Simulation summary

Compound & Space group & Case & Theory & Be off-site displacement Δr [Å] \\
\hline
wurtzite zinc monoxide & P6$_3$mc, No. 186 & $\mathrm{Be_{Zn}}$ center, charge state q = 0 & r²SCAN & 0.02 \\